With r2SCAN+rVV10, we obtain for HfO2(011) (Pbca)/CaPdF6(01-12) a work of separation (WoS) of 0.990 J/m2, a shortest nearest-neighbour distance across the interface of 2.15 Å and a dipole-induced potential shift at the interface of -0.675 eV.
With r2SCAN+rVV10, we obtain for Nb5Se4(110)/GdTaO4(11-1) (remark: this method failed a lab check: work of separation) a work of separation (WoS) of 0.974 J/m2.
With r2SCAN+rVV10, we obtain for YScO3(001)/trigonal Si3N4(10-10) a work of separation (WoS) of 4.17 J/m2, a shortest nearest-neighbour distance across the interface of 1.67 Å and a dipole-induced potential shift at the interface of -3.42 eV.
Calculations on Pt(111)/In2Ge2O7(110), coincidence cell 2 with r2SCAN+rVV10 (remark: this method failed a lab check: work of separation) yield a work of separation (WoS) of 1.45 J/m2.
With r2SCAN+rVV10, we obtain for Zn(0001)/bcc W(110), coincidence cell 4 a work of separation (WoS) of 3.28 J/m2, a shortest nearest-neighbour distance across the interface of 2.65 Å and a Φ(Zn) − Φ(W) of -0.916 eV.
Calculations on PbS(100)/CaSe(100) with r2SCAN+rVV10 yield a work of separation (WoS) of 0.949 J/m2, a shortest nearest-neighbour distance across the interface of 2.85 Å and a dipole-induced potential shift at the interface of 0.294 eV.
With r2SCAN+rVV10, we obtain for IrO2(110)/GaSe(0001) (P63/mmc) (remark: this method failed a lab check: work of separation) a work of separation (WoS) of 0.405 J/m2.
With r2SCAN+rVV10, we obtain for I41/amd Mg2NF(101) on Pnnm OsAs2(001) a work of separation (WoS) of 1.33 J/m2, a shortest nearest-neighbour distance across the interface of 1.96 Å and a dipole-induced potential shift at the interface of -2.53 eV.
Calculations on Al(110)/K2SnCl6(110) with r2SCAN+rVV10 (remark: this method failed a lab check: work of separation) yield a work of separation (WoS) of 0.808 J/m2.
With r2SCAN+rVV10, we obtain for Cu2O(111)/ZnGa2O4(111), coincidence cell 2 a work of separation (WoS) of 1.90 J/m2, a shortest nearest-neighbour distance across the interface of 1.88 Å and a dipole-induced potential shift at the interface of 0.748 eV.
Calculations on Pm-3m TmAu(111) on R-3m Sb(0001) with r2SCAN+rVV10 yield a work of separation (WoS) of 1.94 J/m2, a shortest nearest-neighbour distance across the interface of 2.95 Å and a Φ(TmAu) − Φ(Sb) of -1.53 eV.
Calculations on ScSe(100)/Li2O(111) with r2SCAN+rVV10 (remark: this method failed a lab check: work of separation) yield a work of separation (WoS) of 0.486 J/m2.
Calculations on NbSe2(0001)/Bi4Si3O12(110) with r2SCAN+rVV10 (remark: this method failed a lab check: work of separation) yield a work of separation (WoS) of 0.301 J/m2.
With r2SCAN+rVV10, we obtain for Fm-3m TiN(100) on Pm-3m RuAl(110), fit 3 a work of separation (WoS) of 2.71 J/m2, a shortest nearest-neighbour distance across the interface of 2.06 Å and a Φ(TiN) − Φ(RuAl) of -1.98 eV.
Calculations on Ca2Ge(001)/AgI(111)B, coincidence cell 2 with r2SCAN+rVV10 yield a work of separation (WoS) of 1.46 J/m2, a shortest nearest-neighbour distance across the interface of 2.66 Å and a dipole-induced potential shift at the interface of -2.32 eV.
With r2SCAN+rVV10, we obtain for Cu3Ge(001)/Fe2O3(0001) (remark: this method failed a lab check: work of separation) a work of separation (WoS) of 1.58 J/m2.
With r2SCAN+rVV10, we obtain for Rh(001) in contact with Li2O(110) (remark: this method failed a lab check: a work of adhesion's change between two substrates) an interfacial cleavage energy of 1.66 J/m2, a W_adh (upper limit 2 × metal surface energy) of 1.66 J/m2 and a Young–Dupré contact angle of 117 deg.
With r2SCAN+rVV10, we obtain for CaPtO3(110)/BaSnO3(110) a work of separation (WoS) of 2.48 J/m2, a shortest nearest-neighbour distance across the interface of 1.95 Å and a dipole-induced potential shift at the interface of 0.214 eV.
With r2SCAN+rVV10, we obtain for LaRh(010)/SrTiO3(100) (remark: this method failed a lab check: work of separation) a work of separation (WoS) of 2.77 J/m2.
Calculations on Cmcm Y3Ge4(001) on I4/mmm Bi2O2Te(101) with r2SCAN+rVV10 (remark: this method failed a lab check: work of separation) yield a work of separation (WoS) of 1.25 J/m2.
Calculations on Ti3Ge(100)/Cu(100), coincidence cell 2 with r2SCAN+rVV10 yield a work of separation (WoS) of 3.23 J/m2, a shortest nearest-neighbour distance across the interface of 2.41 Å and a Φ(Ti3Ge) − Φ(Cu) of -0.743 eV.
Calculations on Rh(111) in contact with Sr-ended SrHfO3(101) with r2SCAN+rVV10 (remark: this method failed a lab check: a work of adhesion's change between two substrates) yield an interfacial cleavage energy of 1.14 J/m2, a W_adh (upper limit 2 × metal surface energy) of 1.14 J/m2 and a Young–Dupré contact angle of 125 deg.
Calculations on Pm-3m ScAl3(110) on P4/mbm Mo3B2(100) with r2SCAN+rVV10 yield a work of separation (WoS) of 4.13 J/m2, a shortest nearest-neighbour distance across the interface of 2.20 Å and a Φ(ScAl3) − Φ(Mo3B2) of 0.240 eV.
Calculations on P6/mmm LaGa2(10-11) on P6/mmm NdGa2(10-11) with r2SCAN+rVV10 yield a work of separation (WoS) of 2.42 J/m2, a shortest nearest-neighbour distance across the interface of 2.45 Å and a Φ(LaGa2) − Φ(NdGa2) of -0.249 eV.